formula	system	functional	minimum C-Mo distance [Å]	C solute Bader net charge [e]	solute-induced expansion normal to the boundary (relative to the clean boundary) [Å]
C at the Σ9 (221)[1-10] symmetric tilt grain boundary in bcc Mo	interstitial site, solute coverage 1.12 atoms/nm²	r2SCAN	2.09	-1.54	0.05